At the HSE06 on r2SCAN geometries level, a Ga atom (bonded to 4 O; 2.84 Å from the defect) at an O vacancy (charge +2; the missing O was bonded to 1 In, 1 Ga and 1 Zn; nearest metals In at 2.5 Å, Zn at 2.7 Å, Ga at 2.8 Å, Zn at 3.0 Å and In at 3.1 Å) in a-InGaZnO$_{4}$ (low density, 5.24 g/cc) (remark: such values missed their lab check; a learned potential made the glass) shows a C_Q(⁷¹Ga) of 25.6 MHz.